First-principles data

Si(100)-(2×1) with two Cl atoms per dimer, one at each end, surface Si atom (bonded to 4 Si, and to Ru of the adsorbate; 4.2 Å below the adsorbate-free surface's top heavy atom) beside reacted RuO4 (split into Ru (on Si) and 4 × O (on Si)), coverage 0.85 per nm²
functional: r²SCAN ΔSCF on r²SCAN+rVV10 geometries
remark: its lab check passed, but had no case like this; other products may be lower
core-level Si 2p3/2 binding energy (from the vacuum level of the adsorbate-free surface, calibrated to one measured line): 104.87 eV
core-level Si 2p3/2 binding-energy shift (relative to the substrate's own line): -0.05 eV
initial-state part of the Si 2p3/2 shift (relative to the substrate's own line): -0.09 eV
final-state (screening) part of the Si 2p3/2 shift (relative to the substrate's own line): 0.04 eV

As dangling bond (backed by one As, one Ga and one In) with S in place of the As near the interface of Al2O3 on As-terminated In0.5Ga0.5As(001), 0.9 Å into the In0.5Ga0.5As from interface 1, the upper As-terminated (001) face of In0.5Ga0.5As against Al2O3
functional: HSE06
remark: one site in one model; this method missed its lab check
isotropic As-75 hyperfine coupling of the atom with the most spin (charge state -1): -32.2 MHz

gas-phase negative ion formation via e⁻ + ClCO → CCl + O⁻
functional: PBE0-D3(BJ)//ωB97X-D3(BJ)
remark: not checked against measurements
thermochemical threshold energy at 0 K: 5.92 eV

scandium-doped Hf₀.₅Zr₀.₅O₂ in the polar Pca2_1 phase, Sc on 6.25% of cation sites with compensating V_O on 1.56% of O sites, clamped to the polar phase's (111) plane at +1% biaxial strain, in its own lowest orientation, one quasi-random Hf15Zr15Sc2O63 cell
functional: r²SCAN+rVV10
mean Bader charge of Sc: 2.12 e
mean Bader charge of Hf: 2.73 e
mean Bader charge of Zr: 2.69 e
mean Bader charge of O: -1.36 e